{"compound": "unsupported 6-cation-layer ZrO2 (100) slab cleaved from the centrosymmetric orthorhombic Pbcn phase", "system": "top and bottom surfaces each with 2 H2O added per 29 Å², Miller indices of the 5.0 × 5.6 × 5.2 Å cell", "method": "r2SCAN on r2SCAN+rVV10 geometries", "remark": "not checked against measurements", "energy of the crystal that it was cut from relative to the bulk monoclinic (P21/c) phase [meV per cation]": 125.9}
{"compound": "a free-standing (110) film of 8 cation layers cut from cubic (Fm-3m) HfO2", "system": "with 3 H2O taken up on each face per 36 Å² cell", "method": "one-shot HSE06 on r2SCAN+rVV10 orbitals and geometries", "remark": "not checked against measurements", "energy of the crystal that it was cut from relative to the bulk monoclinic (P21/c) phase [meV per cation]": 238.1}
{"compound": "unsupported (101) nanosheet comprising 7 cationic layers of orthorhombic Pca21-Hf0.5Zr0.5O2", "system": "clean slab, c as the polar axis, Hf layers alternating with Zr layers", "method": "PBEsol on r2SCAN+rVV10 geometries", "remark": "not checked against measurements", "energy of the crystal that it was cut from relative to the bulk monoclinic (P21/c) phase [meV per cation]": 55.2, "vacuum level at the polarization's positive face minus that at its negative face [eV]": -1.77}